compound	theory	result
Ag(100)|NiO|MnO at −1% strain	VASP (PBE+U)	work function (WF) 2.89 eV; ordering energy E$_{ord}$ 36.4 meV; separation work 0.466 J m-2
platinum (100) coated in sequence with MgO, NiO and MgO at −1.2% strain	VASP (PBE+U)	work function (WF) 3.71 eV; ordering energy E$_{ord}$ 79.4 meV; in-plane stress of the film -21.6 N/m; separation work 0.695 J m-2
Pd(100)|NiO|NiO|MgO at +2% strain	PBE+U	work function (WF) 3.47 eV; ordering energy E$_{ord}$ 79.0 meV; separation work 0.844 J m-2
MgO/NiO/MgO/Ag(100) at −0.3% strain	our DFT code (r²SCAN)	work function (WF) 2.80 eV; ordering energy E$_{ord}$ 140 meV; in-plane stress of the film 1.63 N/m; separation work 0.604 J m-2
Ag(100)|NiO|NiO|NiO at −1.2% strain	PBE+U	work function (WF) 3.66 eV; ordering energy E$_{ord}$ 78.9 meV; in-plane stress of the film -6.88 N/m; separation work 0.434 J m-2
Au(100)/NiO/NiO/NiO at −2% strain	VASP (PBE+U)	work function (WF) 4.03 eV; ordering energy E$_{ord}$ 65.7 meV; separation work 0.342 J m-2
NiO/MgO/Au(100) under 0.5% compressive strain	VASP (PBE+U)	work function (WF) 4.30 eV; ordering energy E$_{ord}$ 47.9 meV; separation work 0.371 J m-2
Pd(100)|NiO|NiO|NiO at +1.8% strain	our DFT code (r²SCAN)	work function (WF) 3.82 eV; ordering energy E$_{ord}$ 125 meV; in-plane stress of the film -8.18 N/m; separation work 1.44 J m-2